Simulation summary

With PBEsol, we obtain for Hg1 S2 Se2 Zn3 in Pm (+3% strain along the [100] axis, no transverse cell relaxation) an elastic strain energy of 7.386 meV per atom and a uniaxial stress (tension positive) of 3.490 GPa.
With EAM (force field), we obtain for Mo7 Ti1 in P4/mmm a mean atomic volume of 15.8 A^3/atom.
With MS2, we obtain for ScIn3GaN5 in R3m (-2.25% biaxial strain in the (0001) plane) a calculated energy band gap of 0.48 eV.
Calculations on Cu1 Ru7 in Cmm2 with PBEsol yield an electron-phonon resistivity at 300 K of 34.3 μΩ cm.
With GW (G₀W₀@HSE06), we obtain for Br2 Cl1 Si1 in C2/m (under 1.5 GPa pressure) a calculated energy band gap of 6.94 eV.
Calculations on Ag1 Ba1 Cd2 Si1 in I4mm with PBEsol yield a bulk modulus B of 59 GPa.
Calculations on YCuSeTe in R-3m with PBEsol yield a mass density of 5.619 g/cc, a mean nearest-neighbour (NN) spacing of 2.651 Å, an a-axis lattice constant of 4.300 Å, a unit-cell parameter c of 39.75 Å and a ⟨dNN⟩ (Y site, 10-fold coordination) of 3.110 Å.
With GFN1-xTB (tight binding), we obtain for As1 B5 N2 P2 in I-4m2 (uniaxially strained by -3% along [001]) an elastic strain energy of 9.153 meV per atom and a uniaxial stress (tension positive) of -9.839 GPa.